Simulation summary

We ran DFT-r2SCAN on the (331) surface of TaNbRe2 in Fm-3m and found that its specific surface energy is 3.52 J/m^2.
We ran r²SCAN+rVV10 on the (0 1 3) facet of RbPrZnS3 in Pnma and found that its specific surface energy is 0.55 J/m^2.
When the (0001) surface of WMo2Se2S4 in P3m1 is calculated with r²SCAN+rVV10, the specific surface energy is 0.18 J/m^2.
We ran DFT-r2SCAN on the (01-13) facet of MgAl3 in P3m1 and found that its specific surface energy is 0.84 J/m^2.
We ran DFT-r2SCAN on the (0 0 1) facet of TiV2C3 in Immm and found that its specific surface energy is 1.48 J/m^2.
When the (1 1 0) facet of Sc2IrO6 in P42/mnm is calculated with DFT-r2SCAN, the specific surface energy is 0.98 J/m^2.
We ran r²SCAN+U on the (2 1 -1) facet of Ca2WO5 in P21 and found that its specific surface energy is 0.74 J/m^2.
When the (10-10) facet of Sr3LaAgMn2O9 in P3 is calculated with r²SCAN+U (remark: may be polar), the specific surface energy is 1.32 J/m^2.
When the (11-26) surface of Re3C in R-3c is calculated with DFT-r2SCAN, the specific surface energy is 2.84 J/m^2.
We ran DFT-r2SCAN on the (012) surface of LaSeS in P21/c and found that its specific surface energy is 0.59 J/m^2.
We ran DFT-r2SCAN on the (11-20) facet of Pt2Ga2Al in P3m1 and found that its specific surface energy is 1.23 J/m^2.
When the (1 1 -1) facet of Ag2In2Te3S in C2 is calculated with r²SCAN+rVV10, the specific surface energy is 0.41 J/m^2.
When the (1 3 0) facet of Cs4GaAlBi4 in P21/m is calculated with DFT-r2SCAN (remark: perhaps lowered by a distortion), the specific surface energy is 0.24 J/m^2.
We ran DFT-r2SCAN on the (1 1 0) facet of RhIrO4 in P-421m and found that its specific surface energy is 1.64 J/m^2.
When the (001) surface of Fe2IrAg4Au5 in P4/mmm is calculated with DFT-r2SCAN, the specific surface energy is 1.05 J/m^2.
When the (01-14) facet of La3BiTe2 in P-3m1 is calculated with r²SCAN+rVV10, the specific surface energy is 0.60 J/m^2.
We ran DFT-r2SCAN on the (1 0 0) facet of Hf2Ni in I4/mcm (spin polarization neglected) and found that its specific surface energy is 2.14 J/m^2.
When the (1 0 2) facet of KSn2Br5 in I4/mcm is calculated with r²SCAN+rVV10, the specific surface energy is 0.20 J/m^2.
We ran DFT-r2SCAN on the (0 0 1) facet of Zr2CN in I41/amd and found that its specific surface energy is 1.65 J/m^2.
We ran DFT-r2SCAN on the (0 0 1) facet of Ca2Y4Zn3 in I4/mmm and found that its specific surface energy is 0.49 J/m^2.
We ran DFT-r2SCAN on the (2 0 -1) facet of thortveitite-type Y2Si2O7 and found that its specific surface energy is 1.24 J/m^2.
We ran DFT-r2SCAN on the (02-21) surface of YbOs3PtSb12 in R-3 and found that its specific surface energy is 0.95 J/m^2.
We ran DFT-PBEsol on the (1 0 1) facet of HfZnGa2 in P4/mmm and found that its specific surface energy is 1.62 J/m^2.
We ran DFT-r2SCAN on the (1 0 0) facet of Cs2Rb2TiO4 in P-1 and found that its specific surface energy is 0.27 J/m^2.